Calculated properties

A Zn atom (in C2H5Zn; bonded to C, and to 2 O of the surface) of reacted ZnEt2 (split into C2H5Zn (on O) and C2H5 (on Zn)) on hydroxylated wurtzite ZnO(0001) (5.6 bridging OH/nm²) (adsorbed at an areal density of 0.92/nm²) was studied in r2SCAN ΔSCF on r2SCAN+rVV10 geometries (remark: its lab check passed, but had no case like this; the slab has an unscreened polarization field; other products may be lower), where its Zn 2p3/2 XPS shift due to final-state effects, measured from the substrate's own peak equals 0.12 eV.